When monoclinic Br1 Fr2 I3 Tl2 (Pm) (-1% uniaxial strain along [001]) is calculated with r²SCAN, the calculated electronic band gap is 3.28 eV. When monoclinic Ba2 S4 Si1 (P21/m) is calculated with HSE12+SOC, the calculated electronic band gap is 4.47 eV. We ran rev-vdW-DF2 on tetragonal Ag1 Fe2 Ni3 (P4/mmm) and found that its calculated electronic band gap is 0.00 eV. We ran OFR2 on orthorhombic Au3 Ga1 La2 (Pmm2) and found that its calculated electronic band gap is 0.00 eV.